DFT results

## amorphous SiO2 with 4.1 OH per nm², reaction [C5H9O2]* + Mo(CO)6 → [C5H9O2]Mo(CO)5* + CO at a full inhibitor layer of pivalic acid (bound by tBuCOOH + OH* → C5H9O2* + H2O; 2.8 per nm²), less one molecule per cell,, 1.45 nm² cell, gas at 10 Pa
transition-state theory on HSE06-D3(BJ)//r2SCAN+rVV10 results
remark: not checked against measurements; an unconfirmed saddle; one patch of a glass that a learned potential made; the separated products may be too high; the slab has a lower form; with estimated vibrations
log10 of the site-normalized net reaction rate in s⁻¹ at 150 °C, with competing channels neglected: -8.0
log10 of the site-normalized net reaction rate in s⁻¹ at 250 °C, with competing channels neglected: -6.5
log10 of the site-normalized net reaction rate in s⁻¹ at 350 °C, with competing channels neglected: -5.4